We ran r2SCAN meta-GGA on the TiSi2/CdSe(10-10) interface and found that its interface energy is 0.836 J/m².
We ran r2SCAN+rVV10 on I-42d MgSiAs2(101) on P63/mmc InGaO3(11-20) and found that its work of separation is 1.55 J/m², its shortest distance across is 1.93 Å and its interface dipole is -0.0185 eV.
We ran r2SCAN+rVV10 on a Ga4Bi3As(110) slab [P-43m, no. 215] and found that its surface energy is 0.5 J/m2.
We ran r2SCAN+rVV10 on P63/m Si3N4(10-10) on P63/mmc BN(0001) and found that its work of separation is 0.580 J/m², its shortest distance across is 1.99 Å and its interface dipole is 1.73 eV.
We ran r2SCAN with HSE06 band edges on the W/Ge(111) interface and found that its electron barrier is 0.576 eV and its hole barrier is 0.0768 eV. Measurements on W on Ge find a Schottky barrier for electrons of 0.48 eV (300 K).
We ran r2SCAN+rVV10 on a bilayer with MgBr2 on top of PbBi2Te4 and found that its binding energy is 9.94 meV/Å², its spacing is 3.52 Å and its interface dipole is -0.138 eV.
When the Sr3Ti2O7(001)/InGaP2(100) [zincblende (110)] heterojunction is calculated with r2SCAN+rVV10 with HSE06 band edges, the valence offset (film less substrate) is -1.75 eV and the conduction offset (film less substrate) is -0.0803 eV.
We ran r2SCAN+rVV10 on Co(0001) bonded to zircon-type ZrSiO4(101) and found that its spacing is 2.17 Å.
When WC(10-10) deposited on Cs2ZrCl6(100) is calculated with r2SCAN+rVV10 (remark: this method failed a lab check: work of separation), the work of separation is 0.193 J/m².
When the Mo3Si/Si(111) interface is calculated with r2SCAN meta-GGA, the interface energy is 1.17 J/m².
When NbB2(10-11) deposited on monoclinic Al2O3(100) is calculated with r2SCAN+rVV10, the shortest distance across is 2.54 Å and the interface dipole is 0.735 eV.
When Sn(110) deposited on FeAl3Si2(110), lattice match 2 is calculated with r2SCAN+rVV10, the work of separation is 1.71 J/m², the shortest distance across is 2.57 Å and the contact potential is 0.117 eV.
When Fe3Pd4 [C2/m, no. 12] is calculated with r2SCAN meta-GGA, the shear modulus is 50 GPa and the Young's modulus is 137 GPa.
When ZrS3(001) deposited on Ge(111) is calculated with r2SCAN+rVV10, the work of separation is 0.836 J/m², the shortest distance across is 2.30 Å and the interface dipole is 0.940 eV.
When TiN on GaP(110) is calculated with r2SCAN meta-GGA, the interface energy is 1.91 J/m².
We ran r2SCAN+rVV10 with HSE06 band edges on the TlBr(110)/Si(100) heterojunction, lattice match 4 and found that its valence offset (film less substrate) is -1.44 eV and its conduction offset (film less substrate) is -0.706 eV.
We ran r2SCAN+rVV10 on MnN [F-43m, no. 216] and found that its formation energy is -0.5 eV/atom.
We ran r2SCAN+rVV10 on P63/mmc Mg(0001) on C2/c Ba2ZnO3(010) and found that its shortest distance across is 3.66 Å and its interface dipole is 1.26 eV.
When Fm-3m Al(100) on Ia-3 Y2O3(110) is calculated with r2SCAN+rVV10, the shortest distance across is 1.78 Å and the interface dipole is 2.64 eV.
When a ScAl3(111)/SrMg2As2(0001) stack is calculated with r2SCAN+rVV10 with HSE06 band edges (remark: this method failed a lab check: a barrier's change between two metals on one substrate), the electron barrier is 0.871 eV and the hole barrier is 0.987 eV.
We ran r2SCAN+rVV10 with HSE06 band edges on an Al(110)/SrAu2O4(110) stack (remark: this method failed a lab check: a barrier's change between two metals on one substrate) and found that its electron barrier is 1.16 eV and its hole barrier is 1.96 eV.
We ran r2SCAN+rVV10 on Al(100) deposited on CaHBr(001) and found that its shortest distance across is 3.73 Å and its interface dipole is 0.165 eV.
We ran r2SCAN meta-GGA on a film of Ba3Al on amorphous HfO2 (remark: a learned potential made the glass) and found that its work function of the parted electrode is 2.32 eV.
When an AlSb/GaSb heterostructure grown on AlAs0.375Sb0.625(110) is calculated with HSE06+SOC, the electron barrier from the first layer into the second is 0.0231 eV, the hole barrier from the first layer into the second is -0.408 eV, the calculated first layer's gap is 0.966 eV and the calculated second layer's gap is 0.581 eV. Experiment gives the interface of GaSb with AlSb a conduction band offset of 0.487 eV (AlSb's edge is the higher, 300 K) and a valence band offset of 0.4 eV (in size).